crystal  space group  case  theory  remark  result  experiment
SnAlMo₂Ti₄  R3̄m  -  DFT (PBEsol)  -  density of states within about 0.2 eV of the Fermi energy 0.540 states/eV per atom  -
LaZn5  P6/mmm  -  DFT (PBE)  -  density of states within about 0.2 eV of the Fermi energy 0.379 states/eV per atom  -
GaAlNAs  Pmm2  -1% uniaxial strain along [001]  DFT (PBE)  -  density of states within about 0.2 eV of the Fermi energy 0.139 states/eV per atom  -
PdFe  Pm3̄m  under 4.5 GPa  DFT-LDA  not the ground state  density of states within about 0.2 eV of the Fermi energy 1.476 states/eV per atom; mean carrier speed at the Fermi energy 2.704 10⁵ m/s; spin polarization near the Fermi level -86.99 %; maximum local spin moment 2.831 Bohr magnetons  PdFe (CuAuI type, P4/mmm) at ambient pressure: ordered moment = 2.85 μB (for Fe)
In4PSb3  P3m1  on the lattice of In4AsSb3  SCAN  -  density of states within about 0.2 eV of the Fermi energy 0.045 states/eV per atom  -
VTiZrSi₃  Amm2  -  r2SCAN meta-GGA  -  density of states within about 0.2 eV of the Fermi energy 0.417 states/eV per atom  -
FeMnCaP₂  I4̄m2  (001) in-plane biaxial strain of -1%  DFT (PBEsol)  -  density of states within about 0.2 eV of the Fermi energy 0.872 states/eV per atom; total energy per atom referenced to zero strain 2.530 meV atom⁻¹; average in-plane stress (σxx + σyy)/2 (tensile > 0) -2.838 GPa  -
SnCuAg₂  P6̄m2  under 12 GPa  r2SCAN meta-GGA  -  density of states within about 0.2 eV of the Fermi energy 0.298 states/eV per atom  -
Ti₂SiGe  Pmmm  -  DFT (PBEsol)  -  density of states within about 0.2 eV of the Fermi energy 0.592 states/eV per atom  -
Ba2FeTaO6  P4/mmm  +4.5% shear strain between [001] and [110]  DFT-LDA  -  density of states within about 0.2 eV of the Fermi energy 0.264 states/eV per atom; spin polarization near the Fermi level -42.25 %; maximum local spin moment 2.731 Bohr magnetons; total energy per atom referenced to zero strain 8.888 meV atom⁻¹; shearing stress 4.978 GPa  -
WNbSe₄  -  two-dimensional (2D) nanosheet  r2SCAN+rVV10  -  density of states within about 0.2 eV of the Fermi energy 0.469 states/eV per atom  -
TiC  Fm-3m  on the lattice of HfC  DFT-LDA  -  density of states within about 0.2 eV of the Fermi energy 0.183 states/eV per atom; mean carrier speed at the Fermi energy 5.132 10⁵ m/s  -
VZr₄C₅  R3̄m  (0001) in-plane biaxial strain of -0.75%  DFT (PBEsol)  -  density of states within about 0.2 eV of the Fermi energy 0.301 states/eV per atom; total energy per atom referenced to zero strain 2.224 meV atom⁻¹; average in-plane stress (σxx + σyy)/2 (tensile > 0) -3.928 GPa  -
CdSiSe2  P-6m2  on the lattice of CdSiS2  DFT (PBEsol)  -  density of states within about 0.2 eV of the Fermi energy 0.315 states/eV per atom  -
alpha-Sn  Fd-3m  -  AM05  doubtful  density of states within about 0.2 eV of the Fermi energy 0.067 states/eV per atom  -
VTiTa₂C₄  Pmmm  -  LAK  -  density of states within about 0.2 eV of the Fermi energy 0.347 states/eV per atom  -
SiPb  F-43m  -  DFT (PBE)  -  density of states within about 0.2 eV of the Fermi energy 0.092 states/eV per atom  -
MnFeNi6  Fm-3m  -2.25% biaxial strain in the (001) plane  DFT (PBEsol)  -  density of states within about 0.2 eV of the Fermi energy 0.812 states/eV per atom; spin polarization near the Fermi level -28.66 %; maximum local spin moment 3.108 Bohr magnetons; total energy per atom referenced to zero strain 10.84 meV atom⁻¹; average in-plane stress (σxx + σyy)/2 (tensile > 0) -7.280 GPa  -
CrTa₄C₅  R3̄m  -  DFT-LDA  -  density of states within about 0.2 eV of the Fermi energy 0.634 states/eV per atom; maximum local spin moment 0.001 Bohr magnetons  -
Fe₂C  Pnnm  -  DFT (PBEsol)  -  density of states within about 0.2 eV of the Fermi energy 0.816 states/eV per atom; spin polarization near the Fermi level -51.45 %; maximum local spin moment 1.584 Bohr magnetons  -
VTi₃Si₄  Pmmm  +2.4% [100] uniaxial strain  PW91  -  density of states within about 0.2 eV of the Fermi energy 0.679 states/eV per atom  -
Ti₃SeS₂  Cm  -1.6% [100] uniaxial strain  GFN1-xTB (tight binding)  -  density of states within about 0.2 eV of the Fermi energy 1.971 states/eV per atom  -
PtNiSi2  Pmc21  +3.6% uniaxial strain along [010], other dimensions held  r2SCAN meta-GGA  -  density of states within about 0.2 eV of the Fermi energy 0.278 states/eV per atom; uniaxial stress (tension positive) 8.784 GPa  -
Pt3Se4Te2  P-3m1  -  DFT-LDA  doubtful  density of states within about 0.2 eV of the Fermi energy 0.316 states/eV per atom  -
CoPt₃GeSi₃  Pm  under 16 GPa  PW91  -  density of states within about 0.2 eV of the Fermi energy 0.271 states/eV per atom  -
HgCuAs  P4/nmm  at 6 GPa  r2SCAN meta-GGA  -  density of states within about 0.2 eV of the Fermi energy 0.303 states/eV per atom  -
Cu₃WTi₂  P3m1  under 15 GPa  DFT (PBEsol)  -  density of states within about 0.2 eV of the Fermi energy 0.951 states/eV per atom  -
Al₄CuPt  Cmmm  under 12 GPa  WC  -  density of states within about 0.2 eV of the Fermi energy 0.321 states/eV per atom  -
Cd2SSe  R-3m  -  optB88-vdW  doubtful  density of states within about 0.2 eV of the Fermi energy 0.104 states/eV per atom  -
L12 PtCo₃  -  under 20 GPa  DFT (PBEsol)  -  density of states within about 0.2 eV of the Fermi energy 1.214 states/eV per atom; mean carrier speed at the Fermi energy 3.412 10⁵ m/s; spin polarization near the Fermi level -48.37 %; maximum local spin moment 1.608 Bohr magnetons  -
HfZrCN  R3m  -  RPBE  -  density of states within about 0.2 eV of the Fermi energy 0.233 states/eV per atom; mean carrier speed at the Fermi energy 8.647 10⁵ m/s  -
Ti₃HfN₄  Cmmm  -  AM05  -  density of states within about 0.2 eV of the Fermi energy 0.420 states/eV per atom  -